We ran HSE06 hybrid DFT on trigonal Cd$_2$SSe in P3m1, #156 and found that its calculated largest energy gap near the Fermi level is 1.707 eV and its calculated energy gap between occupied and unoccupied states is 1.707 eV.